crystal	system	functional	remark	result
the reaction CH2NH2* → CH2NH* + H* on Co(0001)	-	r2SCAN+rVV10//rev-vdW-DF2	not checked against measurements	reaction energy (each species adsorbed separately) -0.34 eV
bond scission of adsorbed CH$_3$C(CH$_3$)NC(CH$_3$)NC(CH$_2$)CH$_2$ that gives CH$_3$C(CH$_2$)NC(CH$_3$)NC(CH$_2$)CH$_2$* and H* on copper (111)	-	rev-vdW-DF2	not checked against measurements	reaction energy (each species adsorbed separately) 0.07 eV
Cu$_2$O(100) with bridging OH at an areal density of 5.6/nm², standing in for copper's native oxide	reaction butanal → butanal* (bound by its C and its O), in-plane cell area 1.43 nm²	rev-vdW-DF2//r2SCAN+rVV10	not checked against measurements	reaction energy (from the separated reactants to the adsorbed products) -0.73 eV
bare Ge(100), with buckled dimers (p(2×2))	etch step XeF2(g) → 2 F (each on 1 Ge) + Xe (near the surface, with no covalent bond to it) (XeF2 breaking its Xe-F bond), 1.28 nm² cell	rev-vdW-DF2//r2SCAN+rVV10	not checked against measurements	reaction energy (from the separated reactants to the product) -5.48 eV
bare C54-TiSi2(001)	reaction C3H9Si* + H2 → C3H10Si + H* at a full inhibitor layer of (dimethylamino)trimethylsilane (bound by SiMe3(NMe2) → SiC3H9* + C2H6N*; 1.3 per nm²), 1.57 nm² cell	optB88-vdW//r2SCAN+rVV10	r2SCAN+rVV10 missed its lab check on layers' densities and losses; the slab has a lower form	reaction energy (from the separated reactants to the separated products) 0.60 eV
clean Si(001)-(2×1)	reaction SiH3CH3(g) → SiH2CH3* + H* (dissociative adsorption) at neighbouring atoms of two dimers in one row (bare Ge and bare Ge), in-plane supercell area 2.36 nm²	r2SCAN+rVV10	not checked against measurements; a state with two lone dangling bonds may have a lower, spin-polarized form	reaction energy (from the separated reactants to the product) -1.65 eV
amorphous SiO$_2$ with 4.1 OH/nm²	reaction O-H* + Ru(cymene)(chd) → O-Ru(chd)(cymene·H)* (Ru(cymene)(chd) = (1,3-cyclohexadiene)(p-cymene)ruthenium) at a full inhibitor layer of acetic acid (bound by AcOH + OH* → C2H3O2* + H2O; 3.4 per nm²), less one molecule per cell,, in-plane cell area 1.45 nm²	optB88-vdW//r2SCAN+rVV10	not checked against measurements; one patch of a glass that a learned potential made; the slab has a lower form	reaction energy (from the separated reactants to the adsorbed products) -0.36 eV
Cl transfer to the surface, SiCl$_2$OC(CH$_3$)(CHC(CH$_3$)(O))* → SiClOC(CH$_3$)(CHC(CH$_3$)(O))* + Cl*, on Ni/Si-terminated NiSi(111)	-	rev-vdW-DF2	not checked against measurements; the surface itself rearranges	reaction energy (each species adsorbed separately) -0.17 eV
bond scission of adsorbed CH$_2$CHCHC that gives CHCHCHC* and H* on rhodium (111)	-	r2SCAN+rVV10//rev-vdW-DF2	not checked against measurements; the slab's lower magnetic state isn't used	reaction energy (each species adsorbed separately) -0.11 eV
bare AlN(0001)-2×2 surface with Al adatoms	reaction GeH4(g) → GeH3* + H* (dissociative adsorption; GeH3 goes to the Al rest atom and H to the Al adatom) at an adatom and the nearest rest atom (bare Al and bare Al), in-plane supercell area 1.00 nm²	r2SCAN+rVV10	not checked against measurements; one fragment hasn't reached its own site; other bonds change too; the product isn't quite the equation's	reaction energy (from the separated reactants to the product) -1.71 eV
otherwise uncovered (10$\bar{1}$0) surface of GaN	reaction NH2* → NH* + H* (decomposition of an adsorbed fragment; the group's H moves to a surface N atom that is three or more bonds from its site, and its N atom bonds to a surface Ga atom that is two bonds from its site) at two bonded surface atoms (Ga-NH2 and N-H), in-plane supercell area 1.32 nm²	r2SCAN+rVV10	not checked against measurements	reaction energy 0.31 eV
clean (110) facet of W	reaction [C2H5O]* + Mo(PhEt)2 → [C2H5O]Mo(PhEt)* + PhEt (Mo(PhEt)2 = bis(ethylbenzene)molybdenum) at a full inhibitor layer of ethanol (bound by EtOH → C2H5O* + ½ H2; 6.7 per nm²), less one molecule per cell,, in-plane cell area 1.48 nm²	optB88-vdW//r2SCAN+rVV10	not checked against measurements; the reference layer relaxed to a lower form	reaction energy (from the separated reactants to the separated products) 2.46 eV
the reaction CH3CH(CH3)NCCHN* → CH3C(CH3)NCCHN* + H* on Co/Si-terminated CoSi(100)	-	rev-vdW-DF2	not checked against measurements	reaction energy (each species adsorbed separately) 0.51 eV
Ru(0001) with 4.0×10¹⁴ F/cm² on its terrace	etch step *RuO3 + *F → RuO3F(g) (the Ru is an adatom, and takes F from the terrace), 1.01 nm² slab cell	RPBE//r2SCAN+rVV10	not checked against measurements; other bonds change too; the open-shell product is less sure	reaction energy (to the separated products) 3.67 eV; desorption energy of the gaseous product (from its lowest adsorbed form found) 3.08 eV
(2×1) Si(100) with H on every dimer atom, one each	etch step F2(g) → 2 F (together on a further Si), with the surface's Si-Si and Si-H parted (the first reaction of F2 near the Si-Si dimer bond of (*Si)2(*SiH)SiF), 1.18 nm² slab cell	HSE06-D3(BJ)//r2SCAN+rVV10	not checked against measurements; other bonds change too	reaction energy (from the separated reactants to the product) -7.29 eV
reaction Ir(acac)3* + H* → Ir(acac)2* + Hacac* on Si-terminated IrSi(011) (axes b < a < c)	Hacac: acetylacetone (enol), acac: acetylacetonate	rev-vdW-DF2	this method puts whole depositions too far uphill	reaction energy (each species adsorbed separately) -2.87 eV